DFT results

We ran r²SCAN+SOC on an Ag_Nb center (site 2 of 2) in monoclinic Nb6C5 (C2/m) (1 in 18) and found that its DOS within ~0.4 eV of EF is 0.304 states/eV per atom.